HSE06 on r2SCAN geometries run on amorphous Ga2O3, H atom (of a hydroxyl; nearest O at 0.966 and 2.57 Å; its O has Ga at 1.96 Å (which has 5 O), Ga at 1.97 Å (6 O), Ga at 2.33 Å (5 O)) at interstitial H (charge -1; as a hydroxyl; nearest metals Ga at 2.5 Å, Ga at 2.6 Å, Ga at 2.9 Å, Ga at 3.2 Å and Ga at 3.2 Å) (remark: such values missed their lab check, which had only other elements; a learned potential made the glass; it may ionize in a larger cell; metals trap two of the electrons) finished: quadrupole coupling C_Q of ²H = 0.297 MHz, field-gradient asymmetry η = 0.04